DFT results

At the PBEsol level, BaAl2ZrO6 (R32) (on the lattice of BaAl2TiO6) shows an electron effective mass of 1.51 m_0.

At the PBEsol level, orthorhombic Al$_2$Pt$_2$Co (Imm2, #44) shows a ΔE$_f$ of -0.51 eV per atom.

At the MS1 level, monoclinic TaCaBa$_2$O$_6$ (C2/m, #12) (ε$_{biax}$ = -1% in the (001) plane) shows a volume of 15.5 A^3/atom.

At the PBEsol level, MgNi6Ga (P4/mmm) shows a mean density of states in a window of roughly ±0.2 eV centred on E$_F$ of 0.986 states/eV per atom, a degree of spin polarisation around E$_F$ of -45.08 %, a shear modulus (VRH average) of 79.89 GPa, a Young's modulus (Voigt–Reuss–Hill average) of 208.2 GPa, an elastic stiffness coefficient c$_{11}$ of 232.1 GPa and an elastic stiffness coefficient c$_{12}$ of 144.7 GPa.

According to PBEsol, orthorhombic Bi$_2$Ba$_2$O$_5$ (Ima2, #46) has a volume of 19.3 A^3/atom.

According to HSE06, monoclinic Pb$_4$S$_3$Te (C2/m, #12) (+1.5% strain along [100], no Poisson relaxation) has a theoretical smallest valence-to-conduction band gap at the same k-point of 1.042 eV, a strain energy of 1.478 meV/atom and a σ (uniaxial, tension positive) of 1.170 GPa.

At the r²SCAN level, rhombohedral IrLiF$_6$ (R$\bar{3}$m, #166) shows an absorption edge at α = 10 μm⁻¹ of 2.840 eV, a reflectivity at 589 nm of 11.23 %, a refractive index at a wavelength of 589 nm of 2.008, a k (589 nm) of 0.000, a refractive index at a wavelength of 193 nm of 2.226 and a k (193 nm) of 0.262.

According to vdW-DF3-opt1, orthorhombic PbMgS$_2$ (Pmc2$_1$, #26) has a theoretical smallest valence-to-conduction band gap at the same k-point of 2.086 eV.

At the r²SCAN level, tetragonal Pd$_5$Ni$_7$Ti$_2$Sc$_2$ (I$\bar{4}$2m, #121) (ε$_{biax}$ = -1.5% in the (001) plane) shows a perpendicular strain ε$_⊥$ along the (001) normal of 1.701 %.

According to PBEsol, perovskite-type Mn4C (Pm-3m) (+3.6% uniaxial strain along [001]) (remark: doubtful) has a σ (uniaxial, tension positive) of 15.92 GPa.

In experiments on Mg0.5Zn0.5O (alloy), the band gap is 4.5 eV (film, metastable solid solution). According to PBEsol, monoclinic ZnMgO$_2$ (Cm, #8) has a theoretical E$_{gap}$ of 1.76 eV.

According to SCAN+rVV10, orthorhombic MoNbSe$_4$ (Cmm2, #35) has a volume of 21.5 A^3/atom.

At the r2SCAN+D3(BJ) level, monoclinic Sn$_2$TaZrS$_8$ (P2/m, #10) (ε$_{biax}$ = +2.4% in the (100) plane) shows a mean density of states in a window of roughly ±0.4 eV centred on E$_F$ of 0.206 states/eV per atom, a strain energy of 5.707 meV/atom and an avg. in-plane stress (+ = tension) of 1.639 GPa.

According to PBEsol, Ba3Ta2CrO9 (P-3m1) (-1% uniaxial strain along [0001]) has a magnetic moment of 0.13 μ_B/atom.

At the optB86b-vdW level, orthorhombic AlGa$_3$Ta$_4$ (Pmm2, #25) (remark: doubtful: it includes the strain energy of another functional's geometry) shows a ΔE$_f$ of -0.20 eV per atom.

According to r²SCAN, Pt2Ni3TiAl6 (Amm2) (+0.75% uniaxial strain along [100]) (remark: doubtful: the average over energy may be far from the value at the Fermi level itself, and can even change the other way) has a mean density of states in a window of roughly ±0.4 eV centred on E$_F$ of 0.435 states/eV per atom.

According to PBEsol+SOC, tetragonal PtReHf$_2$ (P4/mmm, #123) has a theoretical E$_{gap}$ of 0.00 eV.

At the PBEsol level, tetragonal Al$_5$Rh$_4$Ti (P4/mmm, #123) ((001) biaxial strain, ε$_∥$ = -2.25%, ε$_⊥$ = 0) shows a mean density of states in a window of roughly ±0.2 eV centred on E$_F$ of 0.321 states/eV per atom, a strain energy of 20.19 meV/atom and an avg. in-plane stress (+ = tension) of -10.71 GPa.

At the r2SCAN+D3(BJ) level, monoclinic C$_2$H$_6$Zn (P2$_1$/c, #14) (P = 2 GPa) shows an electron effective mass of 1.34 m_0.

At the LDA level, cubic FeMn (Pm$\bar{3}$m, #221) shows a theoretical E$_{gap}$ of 0.00 eV.

According to PBEsol, orthorhombic Rh$_5$Nb (Cmmm, #65) (ε$_{biax}$ = -0.8% in the (010) plane) has a mean density of states in a window of roughly ±0.2 eV centred on E$_F$ of 0.811 states/eV per atom, a strain energy of 2.809 meV/atom and an avg. in-plane stress (+ = tension) of -3.747 GPa.

At the r2SCAN+D3(BJ) level, monoclinic C$_6$Br$_6$ (P2$_1$/c, #14) (constrained to the C$_6$I$_6$ lattice) shows a theoretical E$_{gap}$ of 2.82 eV.

At the PBEsol+SOC level, CeAu6Si2 (P4/mmm) shows a magnetic moment of 0.07 μ_B/atom.

At the PBEsol level, tetragonal MoHfCa$_3$O$_7$ (I4mm, #107) shows a volume of 13.1 A^3/atom.

According to HSE06, TaCu2 (Immm) (on the lattice of VCu2) has a mean density of states in a window of roughly ±0.2 eV centred on E$_F$ of 0.278 states/eV per atom and an avg. Fermi velocity v$_F$ of 6.203 10⁵ m/s.

At the MACE-MPA-0 (machine-learned potential) level, orthorhombic Pb$_4$Mn (Fmmm, #69) (remark: not the ground state) shows a shear modulus (VRH average) of 9.17 GPa, a Young's modulus (Voigt–Reuss–Hill average) of 25.08 GPa, a maximum phonon frequency at Γ (simulation cell) of 134.3 cm⁻¹, a Poisson's ratio (Voigt–Reuss–Hill average) of 0.368, an aggregate compressional wave velocity V$_P$ of 2.140 km/s and a polycrystalline transverse sound velocity of 0.979 km/s.

According to MACE-MPA-0 (machine-learned potential), orthorhombic Sc$_3$Se$_2$S (Immm, #71) (remark: without LO-TO splitting) has a maximum zone-center phonon frequency (no LO-TO splitting) of 353 cm⁻¹.

At the HSE06 level, HgMg2S2Te (P3m1) (-0.5% uniaxial strain along [0001]) shows a theoretical smallest valence-to-conduction band gap at the same k-point of 0.401 eV, a strain energy of 0.143 meV/atom and a σ (uniaxial, tension positive) of -0.317 GPa.

According to r²SCAN, rock-salt indium phosphide (Fm$\bar{3}$m, #225) has a mean density of states in a window of roughly ±0.2 eV centred on E$_F$ of 0.502 states/eV per atom and an avg. Fermi velocity v$_F$ of 7.090 10⁵ m/s.

At the MACE-MPA-0 (machine-learned potential) level, Ca3Al3Ge2NbO14 (P321) shows a shear modulus (VRH average) of 38.57 GPa, a Young's modulus (Voigt–Reuss–Hill average) of 102.3 GPa, an elastic stiffness coefficient c$_{11}$ of 134.1 GPa, an elastic stiffness coefficient c$_{12}$ of 71.62 GPa, an elastic stiffness coefficient c$_{13}$ of 69.75 GPa and an elastic stiffness coefficient c$_{33}$ of 209.7 GPa.

At the r²SCAN level, orthorhombic TiHfMgO$_5$ (Cmc2$_1$, #36) (ε$_{biax}$ = +1.6% in the (001) plane) shows a unit-cell parameter a of 3.924 angstrom, a b-axis length of 10.15 angstrom, a cell length c of 10.04 angstrom, a crystal density of 5.493 g/cm³, a mean nearest-neighbour distance of 1.957 angstrom and a shortest Hf–neighbor distance in the first coordination shell of 1.992 angstrom.

According to MACE-MPA-0 (machine-learned potential), Ga3Al5P7As (R3m) has an elastic stiffness coefficient c$_{44}$ of 36.80 GPa, a Poisson's ratio (Voigt–Reuss–Hill average) of 0.296, a Vickers hardness predicted by an empirical model of 6.317 GPa, an aggregate compressional wave velocity V$_P$ of 6.798 km/s, a polycrystalline transverse sound velocity of 3.658 km/s and a Θ$_D$ (elastic) of 440.0 K.